DFT results

According to LDA, a sheet of 1T-HfS2 in P-3m1 (1 layer) has an electron affinity of 5.4 eV.

At the r2SCAN+rVV10 level, a neutral Se-on-Te antisite in a sheet of WSeTe (under +1.2% of biaxial strain in its plane, 36-atom cell) (remark: doubtful) shows an electron affinity of 4.1 eV.

At the HSE06 level, MgS2(11-20) in R-3m, no. 166 (7.9 Å slab) shows an electron affinity of 3.6 eV.

Experimentally, BN (cubic, F-43m) has an electron affinity of -0.3 eV. According to LDA, a two-dimensional structure of BN in P-6m2, no. 187 (4-layer) (remark: doubtful) has an electron affinity of 2.0 eV.

According to PBEsol, the (11-20) surface of TlGaPAs in R3m (8.3 Å film) has an electron affinity of 4.2 eV.

According to r2SCAN+rVV10, a two-dimensional structure of 1T-SnSSe (3-layer) (remark: doubtful) has an electron affinity of 5.1 eV.

At the PBEsol+U level, ilmenite-type TiNiO3(0001) (4.6 Å slab) shows an electron affinity of 1.5 eV.

At the LDA level, a two-dimensional structure of ZrHfS4 in P2/m, no. 10 (1-layer-thick film) shows an electron affinity of 5.6 eV.